Simulation summary

Formula & Symmetry & Case & Theory & Calculated band gap [eV] \\
\hline
In$_5$N$_2$Sb$_3$ & Imm2 & +0.8% uniaxial strain along [010] & r2SCAN & 0.0 \\
TaNbRu$_2$Cu$_4$ & Pmm2 & -2% uniaxial strain along [001] & r2SCAN & 0.0 \\
Zr$_4$MoN$_4$ & I4/m & -1.5% biaxial strain in the (001) plane & LDA & 0.0 \\
Ti$_2$HfS$_4$Se$_2$ & Cm & - & HSE06+D3(BJ) & 0.7 \\
KSmS$_2$ & R$\bar{3}$m & - & HSE06 & 0.0 \\
LaPdPtGe$_2$ & C2 & - & optB88-vdW & 0.0 \\
MnCu4Sn & R3m & - & PBEsol+DMFT & 0.0 \\
FeBi2 & I4/mcm & spins parallel & OFR2 & 0.0 \\
MgZnSe2 & R3m & - & r2SCAN & 2.2 \\
Al$_4$Se$_4$TeS & Pmm2 & -3% biaxial strain in the (100) plane & GW (G0W0@r2SCAN) & 3.6 \\
Pt$_3$Se$_4$ & C2/m & - & r2SCAN+rVV10 & 0.0 \\
ordered MgP$_{0.5}$Sb$_{1.5}$ & Cmc2$_1$ & - & PBE0 & 1.3 \\